Calculations on Eu3Mo2O9 [R-3c] with PBE+U yield a highest spin magnetic moment among all atomic sites of 6.720 μ_B. Calculations on LiCr3Mn2O8 [R-3m] with PBE+U yield a highest spin magnetic moment among all atomic sites of 4.380 μ_B.